First-principles data

Within r2SCAN+rVV10, USc2Na3Te6 (space group C2/m) is found to have an electron effective mass along the b axis of 0.54 m₀, an electron effective mass at 8° from the a axis of 0.55 m₀ and an electron effective mass in a direction tilted 8 degrees from the perpendicular to the ab plane of 0.91 m₀.
Within r2SCAN+rVV10, C6H16Cl4N2Pb (space group P21/c) is found to have an electron effective mass along the b axis of 0.39 m₀ and a c-axis electron effective mass of 0.43 m₀.
Within r2SCAN+rVV10, Ag2KRbBr4 (space group I222) is found to have a c-axis electron effective mass of 0.91 m₀, an electron m* (∥ a) of 0.92 m₀ and an electron effective mass along the b axis of 0.93 m₀.
Within r²SCAN, IrRbSbO6 (space group P312) is found to have an electron eff. mass (ab plane) of 1.5 m₀ and a c-axis electron effective mass of 15 m₀.
Within r2SCAN+U+rVV10, CaFe2I8 (space group C2/m) is found to have an electron effective mass along the b axis of 2.4 m₀, an electron effective mass m_e* at 14° from c of 18 m₀ and an electron effective mass m* along a direction tilted 14° from the reciprocal axis a* of 26 m₀.
Within r2SCAN+rVV10, NaTlAg2Cl6 (space group R3) is found to have an electron eff. mass (ab plane) of 0.62 m₀ and a c-axis electron effective mass of 0.69 m₀.
C4H12Cl4FeP (space group P63mc) was studied in r2SCAN+rVV10, where its electron eff. mass (ab plane) equals 46 m₀ and its c-axis electron effective mass equals 12 m₀.
Within r2SCAN+U, V10SrO15 (space group Cmce) is found to have a c-axis electron effective mass of 6.2 m₀, an electron m* (∥ a) of 16 m₀ and an electron effective mass along the b axis of 20 m₀.
CaAg2K2Cl6 (space group C2/m) was studied in r2SCAN+rVV10, where its electron effective mass m* along a direction tilted 14° from the reciprocal axis a* equals 0.46 m₀, its electron effective mass along the b axis equals 0.50 m₀ and its electron effective mass m_e* at 14° from c equals 0.61 m₀.
gamma-CaP2O6 was studied in r²SCAN, where its electron effective mass at 14° from the a axis equals 0.57 m₀ and its m_e* perpendicular to that axis equals 0.56 m₀.
Within r2SCAN+U, MoRb2CsF6 (space group P21/c) is found to have an electron effective mass m* along a direction tilted 2° from the reciprocal axis a* of 0.50 m₀, an electron effective mass m_e* at 2° from c of 0.51 m₀ and an electron effective mass along the b axis of 0.55 m₀.
Within r2SCAN+rVV10, ReNaH2Cl8 (space group P-1) is found to have an electron effective mass at 20° from the b axis of 2.5 m₀ and an electron effective mass m* along a direction tilted 20° from the reciprocal axis a* of 3.1 m₀.